Task: estimate the HSE result for the vacancy–Ti complex (V_Hf–Ti_Hf) in polar orthorhombic hafnia [No. 29] (remark: Ti_Hf–v_Hf(-6) may not be converged; Ti_Hf–v_Hf can rearrange into a lower defect; v_Hf(-4) may not be converged; v_Hf can rearrange into a lower defect).
Answer: pairing energy (Fermi level at the conduction band minimum, > 0 is attractive) -0.97 eV